Calculated properties

We ran rev-vdW-DF2 on the band of the Ir-C stretch of CH3 bonded to Ir (one mode per cell) at the reacting site after the step SiMe3* → SiMe2* + Me* (earlier: SiMe3(NMe2) dissociates at its bond to NMe2) on bare Ir(111) (1.0 nm² cell) (remark: the product may have lower forms) and found that its mean bond distance of the stretching bonds is 2.128 Å.
When Al-site Pt (Pt_Al) in α-alumina (R-3c) (total magnetic moment 0 μB for q = +1 and 1 μB for q = 0) is calculated with DD-r2SCAN (remark: such values missed their lab check), the free-to-bound emission linewidth at 0 K (electron capture in charge state +1) is 0.87 eV and the full width at half maximum of the emission band at 0 K for hole capture at charge 0 is 0.80 eV.
When HBr adsorbed on Mo/Si-terminated tetragonal MoSi2(110) is calculated with rev-vdW-DF2, the nearest surface Mo distance from adsorbate Br is 2.76 Å and the adsorbate Br–H bond length is 1.46 Å.
When the reaction HCl* → Cl* + H* on Si-terminated NbSi2(10-12) precovered with 13.7 O per nm² (1.53 nm² cell) is calculated with rev-vdW-DF2 (remark: this method missed its lab check on clean surfaces' barriers; the surface itself rearranges; the layer rearranges into a lower form than its reference; an adsorbed state may be short-lived; only a state on top of the layer, and a chemisorbed one may have been missed; the layer has a lower arrangement that the search missed; counts from the reactant's rearranged layer; the top may be too high, as its layer is in a higher form than the reactant's; may include a further rebuilding of the surface; a lower path, on which other bonds change too, may exist; no saddle, as the path falls straight to the products), the energy of the highest point on the proposed path relative to the adsorbed reactant is 0.11 eV.
We ran HSE06 on interstitial Mg (Mg_i) in InAl3P4 (P-43m) (atomically ordered alloy) (remark: a lower state may be missing; a further charge may be stable; this method missed its lab check) and found that its highest stable defect charge state is 2 e.
We ran TASK on a Si vacancy near the interface of Si4O5N2 on Si(001) (3.4 Å into the Si from interface 1, at a site bonded to 4 Si) (remark: one site in one model; one charge is only metastable; a nearby site is lower; a lower state of another sort isn't counted; the same calculation in HSE06 missed its lab check) and found that its thermodynamic charge-state transition energy (+2/+1) from the top of the silicon valence band is -0.42 eV.
When an In atom (bonded to 5 O; to 6 O without the defect; 2.52 Å from the defect) at an O vacancy (charge +2; the missing O was bonded to 4 In; nearest metals In at 2.5 Å, In at 2.5 Å, In at 2.5 Å, In at 2.7 Å and In at 3.5 Å) in amorphous-phase In2O3 is calculated with r2SCAN (remark: such values missed their lab check, which had only other elements; a learned potential made the glass), the ¹¹⁵In quadrupolar coupling constant C_Q is -274 MHz and the asymmetry parameter η of the electric field gradient tensor is 0.63.
We ran r2SCAN on an O atom (bonded to 2 In and 2 Ga; 2.89 Å from the defect) at interstitial H (charge +1; as a hydroxyl; nearest metals Ga at 2.4 Å, Ga at 2.5 Å, Ga at 2.9 Å, Ga at 2.9 Å and In at 3.4 Å) in amorphous phase of In-Ga-Zn-O with 2:3:1 cation stoichiometry (remark: not checked against measurements; a learned potential made the glass; without the cell's charged background, about 0.2 eV higher per unit of positive charge; with the core hole its sign may differ) and found that its initial-state ΔBE(O 1s) vs. the O mean in the defect-free film is 0.08 eV and its defect-induced initial-state shift in the O 1s binding energy of the same atom is 0.05 eV.
When the aqueous cleavage of the Mo-N bond of MoO2(OH)-NHMoO2OH (a cluster model of the oxidised surface of a nitride of Mo) by acid hydrolysis with H3O⁺ (3 further explicit waters, etchant at 1 mol/L, hydrolysis) is calculated with PBE0-D3(BJ)/SMD//B3LYP-D4 (remark: this method missed its lab check; the change with temperature is unreliable; the metal has fewer neighbors than in many solids, so may react far more easily than its film; the metal may hold too few waters; ωB97M-V's barriers on metals are below measured ones; forms with a further bridge, which can be much lower, were left out), the common logarithm of the transition-state theory (TST) rate per bond per second in 1 molar etchant at 80 °C is 5.4 and the common logarithm of the transition-state theory (TST) rate per bond per second in 1 molar etchant at 160 °C is 4.8.
We ran r2SCAN+rVV10 on O-deficient orthorhombic Pca2_1 ZrO2 with uncompensated vacancies on 3.12% of the O sites ((111) film at 0% biaxial strain, Zr32O62 cell, lowest unconstrained path found for polarization reversal in 32 formula units) and found that its transition-state volume per cation is 33.88 Å^3 and its calculated bandgap (at the transition state) is 1.32 eV.
When the B–Pt complex (B_Si–Pt_Si) in silicon (Si) (total magnetic moment 0 μB for q = +1 and 1 μB for q = 0) is calculated with DD-r2SCAN + one-dimensional multiphonon theory with HSE06 coupling (remark: from an extrapolated curve; other routes probably dominate; such values missed their lab check badly, and real capture can be far faster), the direct multiphonon-emission cross section for valence-band hole capture at room temperature, q = 0 is 2.6e-16 cm².
We ran RPBE//rev-vdW-DF2 on the reaction TiCl* → Ti* + Cl* on Al-terminated Al3Ti(110) precovered with 5.7 Al(CH3) per nm² (1.4 nm² cell) (remark: the layer has a lower arrangement that the search missed; the search may have missed a lower arrangement of the layer; no saddle, and the path may rise further) and found that its energy of the highest point on the proposed path relative to the adsorbed reactant is 0.86 eV.
When the Si–O complex (Si_C–O_i) in 4H-silicon carbide (4H polytype, charge -1, spin 1/2, on the hexagonal site of C, about Cs symmetry, nucleus: C with 4 Si at 1.88 to 1.89 Å, 3.22 Å from the atom with the most spin) is calculated with PBEsol on HSE06 geometries (remark: this charge is never the stable one), the isotropic ¹³C hyperfine coupling constant is 26.9 MHz, the ¹³C anisotropic hyperfine parameter b (A∥ = a + 2b) is 4.09 MHz and the atomic spin population (Voronoi partitioning) is 0.047 electrons.
When interstitial H in amorphous In-W-Zn oxide (In:W:Zn = 3:1:2) (155-atom sample no. 2) is calculated with HISS (remark: a learned potential made the glass; the activation energy is too high, to judge by measurements on In-Ga-Zn oxides), the percolation threshold energy for long-range hopping above the most stable site, charge state +1 is 1.18 eV.
When a Ga atom (in GaHO; bonded to O, and to 3 O of the surface) of the adsorbed product of the step O-H* + O-Ga(OH)2* → (O)2Ga(OH)* + H2O (earlier: GaMe3 binds at O-H and loses Me as CH4, then H2O replaces the grafted group's Me with OH, releasing CH4 (twice)) on hydroxylated m-HfO2(-111) slab with 2.3 singly coordinated and 2.3 bridge-bonded OH groups per nm² of surface (coverage 0.76 × 10¹⁴ cm⁻²) is calculated with HSE06 ΔSCF on r2SCAN+rVV10 geometries (remark: not checked against measurements; the product may have lower forms), the chemical shift of the Ga 2p3/2 binding energy referenced to Ga bonded to 3 C in trimethylgallium (TMG) vapor is -0.09 eV.
We ran LC-ωPBE-D3(BJ)/SMD//B3LYP-D4 on the aqueous cleavage of the Si-N bond of Si(NHSiH3)(NH2)2-NH2 (a cluster model of silicon nitride) by the HO2⁻ anion with its O-O bond intact (with 3 extra explicit water molecules and 1 M etchant, via an associative route) (remark: this method missed its lab check; the change with temperature is unreliable; ωB97M-V's Si-N barriers are far below those from measured etch rates) and found that its common logarithm of the transition-state theory (TST) rate per bond per second in 1 molar etchant at 80 °C is 5.2.
We ran r2SCAN ΔSCF on r2SCAN+rVV10 geometries on a C atom (in C7H20NSi, which has no bond to the surface; bonded to 3 H and C; 4.3 Å above the adsorbate-free surface's top heavy atom) of reacted SiMe3(NEt2) (turned into C7H20NSi (with H from the slab, with no bond to the surface)) on hydroxylated anatase TiO2(001) surface (4.7 terminal OH/nm²) (coverage 0.78 × 10¹⁴ cm⁻²) (remark: its lab check passed, but had no case like this; the real surface's full reconstruction is left out; other products may be lower) and found that its EB(C 1s) (adsorbate-free surface E_vac = 0, calibrated to one experimental line) is 291.70 eV.
When a free-standing (001) film of 6 cation layers cut from polar orthorhombic (Pca21) Hf0.5Zr0.5O2 (polar axis c, Hf and Zr in alternate planes, with 1 HF taken up on each face per 26 Å² cell, faces named by its polarization as cut) is calculated with PBEsol on r2SCAN+rVV10 geometries (remark: not checked against measurements; the film left that phase as it relaxed, and what it became depends on the search), the surface excess energy per unit area relative to the parent crystal and gaseous HF at 0 K, averaged over both sides is 0.053 J/m^2 and the formation energy relative to monoclinic P21/c bulk and gas-phase HF at 0 K is 70.5 meV per cation.
We ran optB88-vdW//rev-vdW-DF2 on the reaction Ni(CH2CHCH2)2* → Ni(CH2CHCH2)* + CH2CHCH2* on Al-terminated Ni2Al3(10-11) (remark: the same calculation in rev-vdW-DF2 missed its lab check) and found that its energy barrier for the surface reaction from the adsorbed initial state is 0.21 eV and its transition-state energy relative to the gas-phase reactant is -3.27 eV.
When the aqueous cleavage of the Si-O bond of Si(C(CH3)3)(CH3)2-OSiH3 (a cluster model of a silylated oxide or low-k film) by HF with H3O⁺ (direct mechanism with no adduct intermediate, 3 additional explicit waters, preformed etchant complex at 1 mol/L) is calculated with ωB97M-V/C-PCM//B3LYP-D4 (remark: this method missed its lab check; the change with temperature is unreliable), the log10 of the per-bond transition state theory rate in s⁻¹ at 80 °C with 1 M preformed etchant complex is -3.9.
When the Al–Y complex (Al_La–Y_La) in hexagonal lanthanum oxide (charge -1, spin 1/2, about Cs symmetry, nucleus: La with 7 O at 2.34 to 2.74 Å, 6.64 Å from the atom with the most spin, mean of 2 alike) is calculated with HSE06 (remark: the isotropic part lacks core polarization), the ¹³⁹La Fermi contact hyperfine coupling is 14.6 MHz and the ¹³⁹La dipolar hyperfine term A_dip (A∥ = A_iso + 2A_dip) is -0.24 MHz.
When an α-In2Se3-type monolayer of In2Te3 (relaxed from a polar start, fourfold metal below and sixfold above) is calculated with PBEsol (remark: not checked against measurements), the valence band edge Ev relative to the vacuum above the top surface is -5.489 eV and the E_CBM w.r.t. the vacuum above the top surface is -4.811 eV.
When an isolated In atom adsorbed on the basal plane of single-layer 1T-SnS2 is calculated with HSE06+D3(BJ)//r2SCAN+rVV10 (remark: the same calculation in r2SCAN+rVV10 missed its lab check on metal adatoms; D3's coefficients switch near this geometry; the program warned about an electronic state; may depend on the cell and k-mesh), the adatom adsorption energy, E_ads = E(slab+atom) − E(slab) − E(atom) is -2.340 eV.
We ran HSE06 on defect complex of an oxygen vacancy and an added nitrogen atom near the a-ZrO2/a-SiO2 heterointerface (1.2 Å from interface 1 on the amorphous ZrO2 side) (remark: one site in one model; this method missed its lab check) and found that its isotropic part of the 14N hyperfine tensor at the atom with the largest spin, charge state 0 is 19.0 MHz.
We ran r2SCAN on a Zn atom (bonded to 4 O; 3.69 Å from the defect) at interstitial H (charge +1; as a hydroxyl; nearest metals Ga at 2.3 Å, Zn at 2.4 Å, Zn at 2.5 Å, Ga at 2.7 Å and Ga at 2.8 Å) in amorphous Ga-Zn oxide (Ga:Zn = 1:1) (remark: such values missed their lab check; a learned potential made the glass) and found that its ⁶⁷Zn quadrupolar coupling constant C_Q is 29.3 MHz and its asymmetry parameter η of the electric field gradient tensor is 0.70.
We ran r2SCAN on an O atom (bonded to 4 Zn; 3.40 Å from the defect) at an O vacancy holding one H (charge +1; as H on metal; the missing O was bonded to 2 In and 2 Zn; nearest metals Zn at 1.9 Å, In at 2.1 Å, In at 2.2 Å, Zn at 2.7 Å and Zn at 3.4 Å) in amorphous In-Zn oxide (In:Zn = 1:2) (remark: not checked against measurements; a learned potential made the glass; includes a lasting rearrangement of the glass; without the cell's charged background, about 0.2 eV higher per unit of positive charge; with the core hole its sign may differ) and found that its initial-state ΔBE(O 1s) vs. the O mean in the defect-free film is -0.23 eV and its defect-induced initial-state shift in the O 1s binding energy of the same atom is -0.06 eV.
We ran optB88-vdW//rev-vdW-DF2 on SiHI2* → SiI2* + H* on Cl-precovered, Si-terminated Mo3Si(110) (4.4 Cl/nm²) (slab area 1.35 × 10⁻¹⁴ cm² per cell) (remark: the same calculation in rev-vdW-DF2 missed its lab check on clean surfaces' barriers; the layer rearranges into a higher form than its reference, and a lower one may exist) and found that its energy barrier for the surface reaction from the adsorbed initial state is 0.51 eV.
When an O atom (in C3H8AlO2; bonded to C and Al; accepting an H bond from O) of the adsorbed product of the step O-AlMe(OiPr)* + H2O → O-Al(OH)(OiPr)* + CH4 (earlier: AlMe2(OiPr) monomer binds at O-H and loses Me as CH4) on non-crystalline Ta2O5 carrying 4.7 OH per nm² of surface (coverage 0.79 × 10¹⁴ cm⁻²) is calculated with r2SCAN+rVV10 (remark: one small patch, and a learned potential made the glass; the surface is metastable, as it has a lower form; the product may have lower forms), the interatomic distance between bonded O and C atoms is 1.43 Å, the interatomic distance between bonded O and Al atoms is 1.73 Å, the H-bond distance as acceptor, measured to the H on the donor O is 1.64 Å and the height above the topmost non-hydrogen atom of the adsorbate-free surface is 1.2 Å.
When the recoil ejection of As from the surface of pristine (110) facet of InAs (As knocked outward at 0° to the surface normal, no atom higher, 3 As-In bonds to the substrate, 1.57 nm² supercell at 0 K) is calculated with HSE06 on r2SCAN geometries (remark: not checked against measurements), the neutral As removal energy at frozen geometry is 4.99 eV.
When Ge diffusion in bulk Cu is calculated with PBEsol (remark: the same calculation in r2SCAN missed its lab check), the Qd, including any defect formation is 1.88 eV.
We ran r2SCAN+rVV10//rev-vdW-DF2 on the reaction Ti(N(CH3)2)3(Cp)* → Ti(N(CH3)2)2(Cp)* + N(CH3)2* on Si-terminated C54-TiSi2(111) precovered with 13.2 H per nm² (1.82 nm² cell) (remark: the same calculation in rev-vdW-DF2 missed its lab check on clean surfaces' barriers; the surface itself rearranges; the layer rearranges into a lower form than its reference; counts from the reactant's rearranged layer; the top may be too high, as its layer is in a higher form than the reactant's; the search may have missed a lower arrangement of the layer; may include a further rebuilding of the surface) and found that its energy barrier for the surface reaction from the adsorbed initial state is 0.93 eV.
When the reaction Zr(CH3)2* → Zr(CH2)(CH3)* + H* on Al-terminated D023-ZrAl3(110) is calculated with r2SCAN+rVV10//rev-vdW-DF2 (remark: this method puts whole depositions too far uphill), the surface reaction energy ΔE, each adsorbate in its own cell is 0.13 eV.